MnBaCs2Br6 (space group P-3m1) | DFT-HSE06 | length of lattice vector a 8.000 angstrom | unit-cell edge length c 7.802 angstrom | ρ_calc 3.600 g/cm3 | average distance from each atom to its closest neighbor 2.964 angstrom | mean nearest-neighbour (NN) distance of cesium for a coordination number of 9 3.907 angstrom
CaSrSF2 (space group P4/mmm), 2/2 superlattice | M05-2X | theoretical energy band gap 6.40 eV
Rb3SbSe4 (space group I-43m) | DFT-PBEsol | ΔE_f -0.82 eV atom⁻¹
OsSi4P4 (space group P1), ε_[010] = +1.5%, uniaxial | DFT-PBEsol | volume per atom 16.8 A^3/atom
In2Er2S (space group R-3m) | DFT-r2SCAN | volume per atom 26.8 A^3/atom
In2Al2PAs3 (space group Cm) | DFT-PBEsol | volume per atom 24.6 A^3/atom
CsClF6 (space group R-3), biaxially strained by +1.6% in the (0001) plane | DD-RSH-CAM+SOC | theoretical energy band gap 7.11 eV
NbWVC3 (space group Imm2) | DFT-HSE06 | theoretical energy band gap 0.00 eV
HgTe (space group F-43m), +1% uniaxial strain along [111] | optPBE-vdW | theoretical energy band gap 0.00 eV [measured: unstrained HgTe (zincblende, F-43m): band gap 0.0 eV (298 K, zero-gap, direct)]
L21 InAu2Ti | PET-OMAD-S (machine-learned potential) (remark: without LO-TO splitting) | top zone-centre optical mode 150 cm-1
silver zinc tin sulfide (space group Pc), biaxially strained by +1.5% in the (001) plane | DFT-HSE06 | distance from tin to the furthest atom in its first coordination sphere 2.422 angstrom | out-of-plane strain ε_⊥ for the (001) orientation -1.515 %
HgSn2MgSe4 (space group P2/m) | DFT (LDA) (remark: doubtful: it includes the strain energy of another functional's geometry) | ΔE_f -0.53 eV atom⁻¹
Mg3HfTi2Ir3Ga3 (space group Imm2) | WC (remark: doubtful) | electron effective mass m* 1.46 m_0
4Hb-tantalum disulfide | WC | density of states N(E) averaged over approximately E_F ± 0.4 eV 0.524 states/eV per atom
NbLi3Se3Te (space group R3m) | DFT-r2SCAN | static relative permittivity 4.5
SnGeMo2O8 (space group Imm2) | DFT-HSE06 (remark: not the ground state) | ΔE_f -1.73 eV atom⁻¹
mercuric chloride (space group P3m1) | vdW-DF3-opt1 | ΔE_f -0.75 eV atom⁻¹ [measured: HgCl2 (orthorhombic, Pnma): formation enthalpy -224.3 kJ/mol]
YSmO2Br2 (space group Imma) | DFT-HSE06 (remark: doubtful: it relaxed to a cell whose proportions differ from the given one's by over 8%) | volume per atom 22.8 A^3/atom
SnCs2BrCl3I2 (space group Fmm2), biaxially strained by +3% in the (100) plane | DD-RSH-CAM | theoretical E_g (direct) 3.432 eV
SnHf2 (space group P63/mmc) | HISS (remark: doubtful) | density of states N(E) averaged over approximately E_F ± 0.2 eV 0.247 states/eV per atom
Sn5C3 (space group R3m) | mBEEF | theoretical energy band gap 0.00 eV
SrMn2C2 (space group I4/mmm) | DFT-r2SCAN | density of states N(E) averaged over approximately E_F ± 0.2 eV 0.347 states/eV per atom | DOS spin polarization near E_F -43.87 % | maximum site-projected spin moment 2.023 μB
Ge4SSeTe2 (space group R3m) | HISS | theoretical E_g (direct) 1.119 eV
Pb3S2Br2 (space group C2/m) | DFT-r2SCAN | ΔE_f -0.90 eV atom⁻¹
B27 titanium monosilicide, biaxially strained by +1% in the (001) plane | DFT-HSE06 | theoretical energy band gap 0.00 eV [measured: unstrained TiSi (Pnma): band gap 0 eV (metallic, no gap)]
LiTiRuBi (space group F-43m) | DFT-HSE06 | theoretical energy band gap 1.32 eV
SnCuLiMgS4 (space group I-4), biaxially strained by +3% in the (001) plane | DFT (LDA) | E(ε) − E(0) 6.228 meV/atom | average of the two in-plane principal stresses (tension taken as positive) 1.637 GPa
Ru2Sc3Zn (space group P4/mmm) | vdW-DF2 | ΔE_f -0.63 eV atom⁻¹
InNa3I2Cl4 (space group P-1) | DFT-HSE06 (remark: without LO-TO splitting) | top zone-centre optical mode 227 cm-1
FrRuCl2F4 (space group P-1) | DFT (LDA) (remark: not the ground state; doubtful: it includes the strain energy of another functional's geometry) | mixing energy relative to FrRuF6 and FrRuCl6 in the R-3 structure 7.826 meV/atom
PtSr2O4 (space group Imma) | DFT-PBEsol | bulk modulus 98 GPa
Mn2OSe (space group Fdd2) | DFT-r2SCAN | hole effective mass (harmonic mean over directions) 2.218 m_0 | maximum site-projected spin moment 4.013 μB